Computed values

hexagonal gallium mononitride, Mn-F pair (Mn_Ga–Fᵢ), charge -1, spin 2, about Cs symmetry, nucleus: Ga with 4 N at 1.89 to 1.96 Å, 3.23 Å from the atom with the most spin, mean of 2 alike / PBEsol on HSE06 geometries / ⁶⁹Ga quadrupole coupling constant -10.7 MHz / atomic spin population (Voronoi partitioning) 0.009 electrons
beta-gallium sesquioxide (C2/m, no. 12), Ga-site Tc, charge +1, spin 3/2, on the Ga site with 6 O at a mean 2.00 Å, about Cs symmetry, nucleus: Ga with 4 O at 1.82 to 1.86 Å, 3.38 Å from the atom with the most spin, mean of 2 alike, the lower in isotropic coupling's size of 2 such / DD-PBE0 on HSE06 geometries / ⁶⁹Ga quadrupole coupling constant -20.6 MHz / atomic spin population (Voronoi partitioning) 0.004 electrons